Calculated properties

| formula | case | method | remark | result |
|---|---|---|---|---|
| Cl_O in amorphous In-Ga-Zn-O (In:Ga:Zn = 1:3:2) | O site with bonds to Ga (1.84, 1.85 Å) and Zn (1.99 Å) before defect formation, ε_F at the CBM, μ = ½E(Cl2) and ½E(O2) | HSE06 (relaxed in HSE06) | a learned potential made the glass; not checked against measurements; one site in one model; includes a lasting rearrangement of the glass | defect formation energy E^f[X^q] for q = -1 2.70 eV |
| O vacancy near the interface between amorphous SiO2 and monolayer MoS2, SiO2 on top | within amorphous SiO2 at 2.7 Å from interface 1, bonded neighbors of site: 2 Si, E_F − E_V(monolayer MoS2) = 0, vs. molecular O2 | HSE06+D3(BJ) | one site in one model; not converged with the cell's size; not checked against measurements | E^f (q = +2) 5.51 eV |
| missing oxygen atom in amorphous In-Ga-Zn oxide with In, Ga and Zn in the atomic ratio 5:1:6 | averaged across sites, E_F at the CBM, relative to half the O2 energy | DFT-HSE06 | a learned potential made the glass; not checked against measurements; some of its traps are shallow in r2SCAN, and may ionise in a larger cell | defect formation energy E^f[X^q] for q = 0 3.18 eV |
| CH on the mixed cobalt/silicon-terminated CoSi (100) surface | - | RPBE//rev-vdW-DF2 | the same calculation in rev-vdW-DF2 missed its lab check | E_f (vs. CH4(g), H2(g)) 1.71 eV |
| CoH(PF3)* on Si-terminated CoSi2(111) | - | optB88-vdW//rev-vdW-DF2 | the same calculation in rev-vdW-DF2 missed its lab check | energy of formation from Co(s), HF(g), PH3(g) and H2(g) -3.59 eV |
| a Ge vacancy near the interface of pseudomorphic Si0.5Ge0.5 on Si(001) | 7.8 Å into the Si0.5Ge0.5 from interface 1, at a site bonded to 2 Ge + 2 Si, Fermi level at the VBM of Si0.5Ge0.5, against Ge | DFT-r2SCAN | one site in one model; not checked against measurements | E^f (q = -2) 3.46 eV |
| Cl_O in amorphous In-Ga-Zn-O (In:Ga:Zn = 2:1:2) | O position, pre-defect bond distances (Å): 1.88 (Zn), 2.07 (Ga), 2.16 (In), 2.34 (In), E_C − E_F = 0, ref. ½Cl2 and ½O2 | DFT-r2SCAN | a learned potential made the glass; not checked against measurements; one site in one model; in a larger cell the conduction band may take its electrons | defect formation energy E^f[X^q] for q = -1 3.46 eV |
| MoO2(NH)Cl bound to the (001) face of β-Mo2N terminated by both molybdenum and nitrogen | - | optB88-vdW//rev-vdW-DF2 | the same calculation in rev-vdW-DF2 missed its lab check; the program warned about an electronic state | ΔE_f (vs. Mo(s), HCl(g), NH3(g), H2O(g), H2(g)) -4.93 eV |
| CH2CHCH on the mixed aluminum/cobalt-terminated CoAl (110) surface | - | RPBE//rev-vdW-DF2 | the same calculation in rev-vdW-DF2 missed its lab check | E_f (vs. CH4(g), H2(g)) 3.70 eV |
| interstitial O2 in amorphous In-Zn-O (In:Zn = 5:1) | at a site beside a void where it rests at charge 0 as a triplet O2 molecule, with O bonded to In at 2.37 Å, In at 2.44 Å, and O bonded to no metal, Fermi level at the conduction band minimum, against O2 gas | DFT-r2SCAN | a learned potential made the glass; not checked against measurements, and a related check on crystals missed; without dispersion; one site in one model | defect formation energy E^f[X^q] for q = 0 0.66 eV |
| H interstitial near the m-ZrO2(001)/a-SiO2 interface | 6.3 Å into the amorphous SiO2 from interface 1, bonded to 1 O at charge +1, bonded to 1 Si at charge -1, Fermi level at the VBM of monoclinic ZrO2, against H2 molecules | DFT-HSE06 | one site in one model; not checked against measurements | E^f (q = +1) -2.29 eV; E^f (q = 0) 2.31 eV |
| F on O's site in amorphous In-Ga oxide (In:Ga = 1:2) | at an O site originally bonded to Ga at 1.89 Å, Ga at 2.10 Å, In at 2.21 Å, In at 2.24 Å, Fermi level at the conduction band minimum, against ½F2 and ½O2 | DFT-r2SCAN | a learned potential made the glass; not checked against measurements; one site in one model; in a larger cell the conduction band may take its electrons; includes a lasting rearrangement of the glass | defect formation energy E^f[X^q] for q = -1 0.70 eV |
| interstitial H atom in the vicinity of the a-HfO2/a-InGaZn4O7 interface | distance to interface 2 = 1.6 Å, in a-InGaZn4O7, CN(O) = 1 at q = +1, CN(Hf) = 1 and CN(Zn) = 2 at q = -1, E_F - E_VBM(a-InGaZn4O7) = 0, μ referenced to H2 molecules | DFT-HSE06 | one site in one model; its depth differs with its charge; not checked against measurements | E^f (q = -1) 4.24 eV |
| F_i in a-In-Ga-O (In:Ga = 1:5) | site of a twofold-coordinated fluoride anion at charge -1, F–Ga and F–In distances of 1.95 and 2.16 Å respectively, Fermi energy at the conduction band edge, with respect to ½F2 | HISS | a learned potential made the glass; not checked against measurements; one site in one model | defect formation energy E^f[X^q] for q = -1 -4.35 eV |
| Ru(10-15) with adsorbed CCHCHCC(CHC)CHO | - | r2SCAN+rVV10//rev-vdW-DF2 | the same calculation in rev-vdW-DF2 missed its lab check | formation energy E_f with respect to gaseous CH4, H2O and H2 8.34 eV |
| COOH* on Al-terminated Al3Ta(110) | - | r2SCAN+rVV10//rev-vdW-DF2 | the same calculation in rev-vdW-DF2 missed its lab check | formation energy E_f with respect to gaseous H2O, CH4 and H2 1.42 eV |
| V_O near the HfO2/Si(001) interface | 4.2 Å into the amorphous HfO2 from interface 2, the lower (001) face of Si against HfO2, at a site bonded to 3 Hf, Fermi level at the VBM of Si, against O2 molecules | DFT-HSE06 | one site in one model; the defect moves or rebonds away from this site; not converged with the cell's size; a lower structure may be missing; not checked against measurements | E^f (q = +2) 3.43 eV |
| nitrogen incorporated in place of oxygen in the amorphous InGaZnO4 network | O position, pre-defect bond distances (Å): 1.85 (Ga), 2.05 (Zn), 2.16 (In), 2.55 (In), E_C − E_F = 0, ref. ½N2 and ½O2 | HISS | a learned potential made the glass; not checked against measurements, and a related check on crystals missed; a single hole may be bound too weakly; one site in one model | defect formation energy E^f[X^q] for q = 0 4.71 eV |
| Mo(111) with adsorbed SiHF2 | - | RPBE//rev-vdW-DF2 | the same calculation in rev-vdW-DF2 missed its lab check | formation energy E_f with respect to gaseous HF, SiH4 and H2 -3.64 eV |
| Rh(211) with adsorbed CCCCC | - | r2SCAN+rVV10//rev-vdW-DF2 | the same calculation in rev-vdW-DF2 missed its lab check; the slab's lower magnetic state isn't used | E_f (vs. CH4(g), H2(g)) 8.03 eV |
| Al(N(CH3)2)Br adsorbate on the Al3Sc(111) slab with a terminating layer of Al and Sc | - | rev-vdW-DF2 | this method missed its lab check | ΔE_f (vs. Al(s), HBr(g), CH4(g), NH3(g), H2(g)) -0.92 eV |
| O_i in a-In-Zn-O (In:Zn = 1:5) | at a site where it rests at charge 0 as a peroxide ion, with O bonded to Zn at 1.99 Å, In at 2.21 Å, and O bonded to Zn at 2.03 Å, In at 2.20 Å, In at 2.47 Å, Fermi level at the conduction band minimum, against ½O2 | DFT-r2SCAN | a learned potential made the glass; not checked against measurements, and a related check on crystals missed; one site in one model | defect formation energy E^f[X^q] for q = 0 0.53 eV; defect formation energy E^f[X^q] for q = -2 -0.56 eV |
| CH3C* on Si-terminated NbSi2(10-12) | - | rev-vdW-DF2 | this method missed its lab check | E_f (vs. CH4(g), H2(g)) 1.33 eV |
| COH adsorbed on Al-terminated γ-TiAl(110) | - | optB88-vdW//rev-vdW-DF2 | the same calculation in rev-vdW-DF2 missed its lab check | formation energy E_f with respect to gaseous CH4, H2O and H2 1.45 eV |
| CCHCHCCC on the mixed aluminum/iridium-terminated IrAl (110) surface | - | rev-vdW-DF2 | this method missed its lab check | E_f (vs. CH4(g), H2(g)) 8.49 eV |
| F interstitial defect in amorphous In2O3 | site occupied as fluoride at defect charge -1, F shared by two In cations 2.22 and 2.24 Å away, electron chemical potential at the CBM, ½F2 reference state | DFT-r2SCAN | a learned potential made the glass; not checked against measurements; one site in one model | defect formation energy E^f[X^q] for q = -1 -2.75 eV |
| cyclo[CH2CH2CH2CH2CH] adsorbed on Si-terminated C49-TiSi2(021) (axes a < c < b) | - | rev-vdW-DF2 | this method missed its lab check | E_f (vs. CH4(g), H2(g)) 2.99 eV |
| Pt(111) with adsorbed CHCHC | - | optB88-vdW//rev-vdW-DF2 | the same calculation in rev-vdW-DF2 missed its lab check | E_f (vs. CH4(g), H2(g)) 3.55 eV |
| interstitial H atom in the vicinity of the a-Al2O3/a-InGaZnO4 interface | distance to interface 1 = 4.7 Å, in a-InGaZnO4, CN(O) = 1 at q = +1, CN(In) = 1 and CN(Zn) = 1 at q = -1, E_F - E_VBM(a-InGaZnO4) = 0, μ referenced to H2 molecules | HISS | one site in one model; its depth differs with its charge; not checked against measurements | E^f (q = -1) 4.03 eV |
| Ir(111) with adsorbed CN | - | r2SCAN+rVV10//rev-vdW-DF2 | the same calculation in rev-vdW-DF2 missed its lab check | formation energy E_f with respect to gaseous CH4, NH3 and H2 2.53 eV |
| Rh(CH2CHCH2)2(CH2CHCH) adsorbed on Al/Rh-terminated RhAl(110) | - | r2SCAN+rVV10//rev-vdW-DF2 | the same calculation in rev-vdW-DF2 missed its lab check | formation energy with Rh(s), CH4(g) and H2(g) as reference states 9.23 eV |
| an O vacancy near the interface of Al2O3 on 4H-SiC(0001) | 1.8 Å into the amorphous Al2O3 from interface 2, the C face, (000-1), of 4H-SiC against Al2O3, at a site bonded to 3 Al, Fermi level at the VBM of 4H-SiC, against O2 molecules | DFT-r2SCAN | one site in one model; not converged with the cell's size; not checked against measurements | E^f (q = -2) 10.90 eV |